{"compound": "an isolated pair of neutral Be and La atoms", "system": "lowest electronic state found, spin-unrestricted", "method": "scalar-relativistic r2SCAN", "net number of unpaired electrons at 1 Å": 1, "net number of unpaired electrons at 1.1 Å": 1, "net number of unpaired electrons at 1.2 Å": 1, "net number of unpaired electrons at 1.3 Å": 1, "net number of unpaired electrons at 1.4 Å": 1, "net number of unpaired electrons at 1.5 Å": 1}
{"compound": "pair of neutral Mo and Pb atoms in vacuum", "system": "for the lowest-energy unrestricted determinant found", "method": "scalar-relativistic Hartree-Fock", "remark": "unlike r2SCAN's", "net number of unpaired electrons at 1.5 Å": 4, "net number of unpaired electrons at 2.6 Å": 8}
{"compound": "pair of neutral Pd and Au atoms in vacuum", "system": "for the lowest-energy unrestricted determinant found", "method": "scalar-relativistic r2SCAN", "net number of unpaired electrons at 2 Å": 1, "net number of unpaired electrons at 2.2 Å": 1, "net number of unpaired electrons at 2.4 Å": 1}
{"compound": "pair of neutral Ba and Os atoms in vacuum", "system": "for the lowest-energy unrestricted determinant found", "method": "scalar-relativistic PBE0", "remark": "unlike r2SCAN's", "net number of unpaired electrons at 0.8 Å": 2}